Simulation summary

With mBEEF, we obtain for WPt₆Ga (P4/mmm) a density of states N(E) averaged over approximately E_F ± 0.2 eV of 0.677 states/eV per atom.

Calculations on ZnMn₂CrO₆ (R3) (under biaxial strain of +1.5% in the (0001) plane) with vdW-DF-cx (remark: doubtful: the average over energy may be far from the value at the Fermi level itself, and can even change the other way) yield a density of states N(E) averaged over approximately E_F ± 0.2 eV of 0.253 states/eV per atom and an electron spin polarization in an energy window around E_F of 97.71 %.

With PBEsol, we obtain for ZrNi₄Sb (F4̄3m) (+2.4% biaxial (001) strain at constant perpendicular cell length) a density of states N(E) averaged over approximately E_F ± 0.2 eV of 0.641 states/eV per atom, an electron spin polarization in an energy window around E_F of -36.45 %, a maximum local spin moment of 0.266 Bohr magnetons, an energy relative to the unstrained structure of 17.34 meV/atom and an average of the two in-plane principal stresses (tension taken as positive) of 8.159 GPa.

Calculations on Co₂AgPd (P2₁/m) (constrained to the Co₂NiPd lattice) with HSE06 yield a density of states N(E) averaged over approximately E_F ± 0.2 eV of 0.289 states/eV per atom, an electron spin polarization in an energy window around E_F of -33.22 % and a maximum local spin moment of 2.148 Bohr magnetons.

With PBEsol, we obtain for FeCoNi₂ (Pmm2) (+1.5% shear, axes [001] and [100]) a density of states N(E) averaged over approximately E_F ± 0.2 eV of 0.733 states/eV per atom, an electron spin polarization in an energy window around E_F of -56.21 %, a maximum local spin moment of 2.730 Bohr magnetons, an energy relative to the unstrained structure of 1.246 meV/atom and a shear stress τ of 2.506 GPa.

With LAK, we obtain for MoInOF₂ (P4/mmm) a density of states N(E) averaged over approximately E_F ± 0.2 eV of 0.489 states/eV per atom.

With rSCAN, we obtain for V₂MoAl (P4₂/mmc) (under uniaxial strain of -1.5% in the [110] direction) a density of states N(E) averaged over approximately E_F ± 0.2 eV of 1.298 states/eV per atom.

Calculations on Zr₄NiGaN₂ (P6̄m2) with LDA yield a density of states N(E) averaged over approximately E_F ± 0.2 eV of 0.691 states/eV per atom.